| crystal | case | theory | remark | preferred charge state for a Fermi level at the valence band top of amorphous Al2O3 [e] | equilibrium charge state at EF = EC in a-Al2O3 [e] |
|---|---|---|---|---|---|
| V_O–2H complex near the interface of a-Al2O3 on a-SiO2 | a-Al2O3 side of interface 1, d = 2.6 Å | HSE06 | one site in one model; shallow levels aren't counted; the passivant doesn't stay bonded at the defect; includes a wider rearrangement of the stack | 4 | 0.00 |